Crystal  Symmetry  System  Method  Remark  Result
amorphous In-Ga oxide (In:Ga = 2:1)  -  In atom (bonded to 7 O; 2.85 Å from the defect) at interstitial H (charge +1; as a hydroxyl; nearest metals In at 2.5 Å, In at 2.5 Å, In at 2.6 Å, In at 2.9 Å and Ga at 3.0 Å)  r2SCAN  such values missed their lab check, which had only other elements; a learned potential made the glass  nuclear quadrupole interaction constant C_Q(¹¹⁵In) -159 MHz; quadrupolar asymmetry 0.84
a bilayer of HfSSe (Se-Hf-S from the bottom) on HfSSe (S-Hf-Se from the bottom) midway between AbC AcB and AbC BaC stacking  -  sites lettered from the bottom, anions in capitals  HSE06-D3(BJ) on r2SCAN+rVV10 geometries  not checked against measurements; sensitive to the layer spacing, which this method didn't relax  energy referenced to the AbC AcB stacking order 21.90 meV per unit cell
short-circuited capacitor of tetragonal P4mm PbZr0.5Ti0.5O3(001) with O-terminated IrO2(101) electrodes  -  11 cation planes thick, ending in (Zr,Ti)O2, ordered alloy, rutile IrO2 strained to fit the film, abrupt single-domain model, planes counted from the interface that the polarization points away from  r2SCAN+rVV10  not checked against measurements; the electrode is strained by up to 5.9%; an electrode reconstructed  average cation Bader charge in cation layer 1 2.44 e; average cation Bader charge in cation layer 2 1.40 e; average cation Bader charge in cation layer 3 2.44 e; average cation Bader charge in cation layer 4 1.40 e; average cation Bader charge in cation layer 5 2.47 e; average cation Bader charge in cation layer 6 1.41 e
substitutional Cl on a Sc site at the metastable Al3Sc(111)/N-terminated wurtzite AlN(000-1) coincidence interface  -  1.16 nm² of interface per solute atom, surface cell ratio 4:13, relative rotation 13.9°, residual AlN strain 3.2% / 3.2%  PBEsol  the same calculation in r2SCAN missed its lab check; an idealized interface, with no sites tried inside the AlN; the clean interface may be only metastable; the conductor would break within itself first; the fracture surfaces are metastable  Rice-Wang change in cleavage work per impurity atom (negative when embrittling), impurity left on the Al3Sc side of the cleaved interface -1.66 eV
interstitial O in amorphous In-Ga-Zn oxide (In:Ga:Zn = 4:1:1)  -  at a site where it rests at charge 0 as a peroxide ion, with O bonded to In at 2.15 Å, In at 2.37 Å, and O bonded to In at 2.15 Å, In at 2.28 Å, In at 2.38 Å  r2SCAN  a learned potential made the glass; not checked against measurements, and a related check on crystals missed; the RPA puts such levels lower in energy; one site in one model; includes a lasting rearrangement of the glass  transition level (0/2−) below Ec 0.62 eV
gas-phase ligand exchange Ti(N(CH3)2)4 + AlI3 → Ti(N(CH3)2)3I + Al(N(CH3)2)I2  -  -  collision theory for hard spheres 5 Å across  not checked against measurements; no saddle was found, and the real rate may be far lower; the pair may be trapped as a complex  upper limit to log₁₀ k at 100 °C (high-pressure limit, k in cm³ molecule⁻¹ s⁻¹) -9.7; upper limit to log₁₀ k at 200 °C (high-pressure limit, k in cm³ molecule⁻¹ s⁻¹) -9.7; upper limit to log₁₀ k at 300 °C (high-pressure limit, k in cm³ molecule⁻¹ s⁻¹) -9.6; upper limit to log₁₀ k at 400 °C (high-pressure limit, k in cm³ molecule⁻¹ s⁻¹) -9.6
underdense amorphous InGaZnO4 of density 4.75 g/cm³  -  Zn atom (bonded to 4 O; 3.44 Å from the defect) at an O vacancy with one H 4.3 Å away (charge +1; as H on metal; the missing O was bonded to 2 In and 1 Ga; the metals nearest to the vacant site are Ga at 1.9 Å, In at 2.4 Å, In at 2.9 Å, Zn at 3.3 Å and Zn at 4.0 Å)  LAK on r2SCAN geometries  such values missed their lab check; a learned potential made the glass  ⁶⁷Zn NQCC (C_Q) -31.2 MHz
wurtzite GaN  P63mc, No. 186  Mo_Ga, charge +2, spin 1/2, about Cs symmetry, nucleus: Ga with 4 N at 1.92 to 2.03 Å, 3.27 Å from the atom with the most spin  r2SCAN on HSE06 geometries  -  ⁶⁹Ga quadrupolar coupling constant CQ 30.9 MHz; integrated spin magnetization in the atom's Voronoi volume 0.002 electrons
(0001) surface of α-Al2O3, hydroxylated with 15.3 bridging OH per nm²  -  reaction O-H* + Ti(C5Me5)(OMe)3 → O-Ti(C5Me5)(OMe)2* + MeOH (first ligand exchange), simulation cell of area 1.37 nm²  r2SCAN+rVV10  -  Hirshfeld net atomic charge of the reacting titanium in the activated complex 0.91 e
bare Pt(111)  -  ordered monolayer of the amine C4H11N (R-NH2 → RNH2*, R = butyl), 5 molecules per nm², 1 per cell  rev-vdW-DF2  -  N_gauche in the tails 0 per cell; average number of bonds formed with the substrate 1 per molecule; adsorbate–substrate bond distance r(N–Pt) 2.16 angstrom
monoclinic ZrO2  P21/c  Ta on Zr's site next to Y on Zr's site, charge -1, spin 1/2, about C1 symmetry, nucleus: Zr with 7 O at 2.05 to 2.28 Å, 3.43 Å from the atom with the most spin  DD-PBE0 on HSE06 geometries  hardly checked against measurements for such a metal; the isotropic part lacks core polarization  ⁹¹Zr anisotropic hyperfine coupling constant b (A∥ = a + 2b) 0.59 MHz
the reaction cyclo[CH(SiCl)CHCHCHCH]* → (Cp)* + SiCl* on Si-terminated HfSi(210) (axes b < c < a)  -  -  harmonic transition-state theory on optB88-vdW//rev-vdW-DF2  the same calculation in rev-vdW-DF2 missed its lab check on barriers; the saddle has no imaginary mode on a rigid slab  log10 k_fwd (s⁻¹) at 200 °C 5.8; log10 k_fwd (s⁻¹) at 300 °C 6.9; log10 k_fwd (s⁻¹) at 400 °C 7.7; lg(k_rev/s⁻¹) at 300 °C, site-normalised, unit coverages 4.6
aq. reaction producing GeF3(OH) + SiH4 from HF + GeF2(OH)(SiH3)  -  solutes in molecular (undissociated) form, 1 M in pure water, implicit solvation only  r2SCAN-D4/SMD//B3LYP-D4  checked against only a few measurements; the continuum hydrates HF too weakly  ΔrG(25 °C) -16.9 kJ mol⁻¹
Sb interstitial in a-AlN  -  charge state q = +3, electron chemical potential at midgap, average over the cells' most stable sites  r2SCAN  not checked against measurements; a learned potential made the glass  solution energy referenced to bulk Sb 4.93 eV; solution energy (atomic Sb reference) 2.39 eV
gas-phase ligand exchange between Ti(C2H5)F3 and Zn(C2H5)2 to form Ti(C2H5)2F2 and Zn(C2H5)F  -  -  collision-limit rate theory on r2SCAN-D4//ωB97X-D3(BJ)  not checked against measurements; no saddle was found, and the real rate may be far lower  upper limit to log₁₀ k at 100 °C (high-pressure limit, k in cm³ molecule⁻¹ s⁻¹) -22.9; upper limit to log₁₀ k at 200 °C (high-pressure limit, k in cm³ molecule⁻¹ s⁻¹) -20.1; upper limit to log₁₀ k at 300 °C (high-pressure limit, k in cm³ molecule⁻¹ s⁻¹) -18.2; upper limit to log₁₀ k at 400 °C (high-pressure limit, k in cm³ molecule⁻¹ s⁻¹) -16.8
hafnon (HfSiO4)  -  (Si_Hf–V_O) defect complex, charge -1, spin 1/2, about C1 symmetry, nucleus: O with 2 Si at 1.66 to 1.74 Å and 1 Hf at 2.30 Å, 1.74 Å from the atom with the most spin  r2SCAN on HSE06 geometries  -  e²qQ/h for ¹⁷O -4.93 MHz; integrated spin magnetization in the atom's Voronoi volume 0.041 electrons
amorphous SiO2 with 4.1 OH groups/nm²  -  Cl atom (in Cl3Nb; bonded to Nb; accepting an H bond from O; Cl-Nb 2.34 Å; one of 2 alike) of the adsorbed product of the step O-H* + O-NbCl4* → (O)2NbCl3* + HCl (earlier: NbCl5 binds at O-H and loses Cl as HCl), θ = 0.69 nm⁻²  r2SCAN+rVV10  one small patch, and a learned potential made the glass; the surface is metastable, as it has a lower form; the product may have lower forms  H···acceptor distance of the hydrogen bond accepted from O 2.45 angstrom; height h above the top non-H atom of the adsorbate-free slab 1.7 angstrom
gas-phase reaction Zr(OtBu)4 + NH3 → Zr(NH2)(OtBu)3 + tBuOH  -  -  transition-state theory on ωB97M-V//PBE0-D3(BJ)  not checked against measurements; the saddle lies below the separated products; the barrier from the reactants' complex may be much higher  log10(k′/s⁻¹), with k′ the pseudo-first-order rate constant at 100 Pa co-reactant and 200 °C -4.0; log10(k′/s⁻¹), with k′ the pseudo-first-order rate constant at 100 Pa co-reactant and 400 °C -2.8
amorphous In-Zn oxide (In:Zn = 5:1)  -  O atom (bonded to 3 In and 1 Zn; 3.09 Å from the defect) at interstitial H (charge -1; as a hydroxyl; nearest metals Zn at 2.5 Å, In at 2.7 Å, In at 2.9 Å, In at 2.9 Å and In at 3.1 Å)  HSE06 on r2SCAN geometries  such values missed their lab check; a learned potential made the glass; it may ionize in a larger cell; metals trap two of the electrons, and in HSE06 such forms are almost never as stable as charge +1; includes a lasting rearrangement of the glass  nuclear quadrupole coupling constant C_Q of ¹⁷O -1.88 MHz
bare RuAl(110) surface  -  O atom (bonded to C, and to Ru of the surface; one of 2 alike) of intact adsorbed dicobalt hexacarbonyl tert-butylacetylene, θ = 1.00 nm⁻²  PBEsol ΔSCF on r2SCAN+rVV10 geometries  not checked against measurements; partly dissociated, with a bond stretched by over 18%; at best metastable, as a reacted form is lower  ΔEB(O 1s) + Φ(adsorbate-free surface), relative to gaseous Co2(CO)6(HC≡CtBu), O bonded to C -3.78 eV
cassiterite (SnO2)  -  (F_O–In_Sn) defect complex, minimum-energy configuration at every charge state  DD-r2SCAN  the supercell may bias an open shell's anisotropy; not checked against measurements  min eig(Pij), elastic dipole tensor, q = +1, EF − E_VBM = 0 (positive for expansion) -2.0 eV; intermediate principal value of the elastic dipole tensor (positive = expansive) for charge state +1, Fermi level at the VBM 9.9 eV; P1 in the +1 charge state for EF = Ev (elastic dipole principal values ordered P1 ≥ P2 ≥ P3, positive for dilatation of the crystal) 16.6 eV
SrZrO3-based perovskite alloy with 1 In on the Zr sublattice and 1 F on the O sublattice per 8 formula units  -  most favorable arrangement found, cell and ions relaxed, space group P1, referred to pseudo-cubic axes a ≤ b ≤ c  PBEsol on r2SCAN+rVV10 geometries  not checked against measurements  ⟨Z*aa⟩ of In 3.81 e; average Born effective charge of In along the b axis 3.86 e; mean indium Born dynamical charge along c 3.25 e; ⟨Z*aa⟩ of O -2.75 e; average Born effective charge of O along the b axis -2.75 e; mean oxygen Born dynamical charge along c -2.64 e
isolated Al adatom at the A step of stepped Ni(111) (square microfacet)  -  -  r2SCAN+rVV10  this method missed its lab check on metal adatoms  atomic adsorption energy at the ascending step edge, relative to the free atom (negative if bound) -5.040 eV
third transition state in the aqueous cleavage of the In-O bond of In(OH)2(H2O)-OZn(OH)(H2O)2 (a cluster model of an oxide of In, Ga, Zn or Sn, such as IGZO or ITO) by oxalic acid  -  3 further explicit waters, etchant at 1 mol/L, a path on which the metal first binds the new group; at this point: In-O breaks and H transfer  ωB97M-V/SMD//B3LYP-D4  -  In-O Wiberg bond order (bond to the leaving group) 0.16; q_IAO(central In) 1.56 e; leaving-oxygen IAO charge -0.88 e
amorphous 2:3:1 indium-gallium-zinc oxide  -  O atom (bonded to 1 In and 2 Ga; 3.76 Å from the defect) at an O vacancy holding one H (charge +1; as H on metal; the missing O was bonded to 1 In, 2 Ga and 1 Zn; nearest metals Ga at 1.8 Å, Zn at 2.2 Å, In at 2.4 Å, Ga at 3.1 Å and Zn at 3.5 Å)  HSE06 on r2SCAN geometries  such values missed their lab check; a learned potential made the glass; includes a lasting rearrangement of the glass  nuclear quadrupole coupling constant C_Q of ¹⁷O 3.62 MHz
Ge (Fd-3m) doped with 1.56 at.% substitutional Mg (6.8×10²⁰ cm⁻³)  -  non-SOC calculation, ordered array of neutral impurities, host at its undoped r2SCAN lattice constants, conduction band edge defined at L  LAK on r2SCAN geometries  not checked against measurements  valence band maximum minus Fermi energy for the pristine crystal with an equal number of holes in the rigid-band picture 0.486 eV; Fermi-level DOS of the undoped crystal in the rigid-band approximation (RBA) at the same hole density p 4.9e+21 per eV per cm³
amorphous Ga-Zn oxide (Ga:Zn = 2:1)  -  O atom (neighbours Ga at 1.86 Å (which has 4 O), Ga at 1.87 Å (4 O), Ga at 1.91 Å (4 O)), defect-free, quenched sample 7, 1 eV broadening, energy scale calibrated to ZnO's measured peak  r2SCAN with half a core hole  not checked against measurements; a learned potential made the glass  maximum cross-section σ_max of the 1st of 2 O K-edge absorption peaks 1.29 Mb; O K-edge absorption cross section at the 2nd of 2 peaks 0.67 Mb
body-centered cubic Nb  -  (In_Nb–V_Nb) defect complex, at the global minimum of its migration energy profile  RPBE  a rival form or path lies close; the same calculation in PBEsol missed its lab check  relaxation volume -4.1 Å³
GeTe  R3m, No. 160  polar rhombohedral structure, in biaxial tension in (10-10), equal strains in the plane, free along its normal  RPBE  past the first instability in r2SCAN  mean in-plane Cauchy stress at a biaxial strain of 6% 1.93 GPa; mean in-plane Cauchy stress at a biaxial strain of 8% 2.28 GPa; mean in-plane Cauchy stress at a biaxial strain of 10% 2.51 GPa; mean in-plane Cauchy stress at a biaxial strain of 12% 2.65 GPa; mean in-plane Cauchy stress at a biaxial strain of 14% 2.71 GPa; mean in-plane Cauchy stress at a biaxial strain of 16% 2.70 GPa
amorphous 1:4:1 indium-gallium-zinc oxide  -  O atom (of a hydroxyl; neighbours Ga at 1.94 Å (which has 5 O), In at 2.09 Å (5 O); H at 0.987 Å; 0.99 Å from the defect) at interstitial H (charge +1; as a hydroxyl; nearest metals Ga at 2.4 Å, Ga at 2.6 Å, In at 2.6 Å, Ga at 2.8 Å and Ga at 2.9 Å), spectrum broadened by 1 eV, photon energies calibrated using the experimental ZnO peak  r2SCAN with half a core hole  not checked against measurements; a learned potential made the glass; includes a lasting rearrangement of the glass  maximum cross-section σ_max of the 1st of 3 O K-edge absorption peaks 0.56 Mb; O K-edge absorption cross section at the 2nd of 3 peaks 0.98 Mb; oxygen K-edge X-ray absorption cross section at peak 3 of 3 1.54 Mb
reaction Al(hfac)(CH3)* → Al(hfac)* + CH3* on Al/Cu-terminated θ-CuAl2(101)  -  hfac: hexafluoroacetylacetonate  harmonic transition-state theory on optB88-vdW//rev-vdW-DF2  the same calculation in rev-vdW-DF2 missed its lab check on barriers  log10 k_fwd (s⁻¹) at 200 °C 2.8; log10 k_fwd (s⁻¹) at 300 °C 4.5; log10 k_fwd (s⁻¹) at 400 °C 5.7; lg(k_rev/s⁻¹) at 300 °C, site-normalised, unit coverages 10.1
monoclinic Hf0.5Zr0.5O2, space group P21/c, doped with barium (3.12% of cation sites) and containing 1.56% compensating oxygen vacancies  -  epitaxially strained to the (111) plane of the polar phase at +2% biaxial strain, in its own lowest-energy orientation, single Zr16Hf15BaO63 SQS  HSE06 on r2SCAN+rVV10 geometries  not checked against measurements  energy of the highest filled state with respect to the polar Pca2_1 film's, with the anions as the alignment reference -0.02 eV; CBO with respect to the polar Pca21 film, aligned at the anions -0.01 eV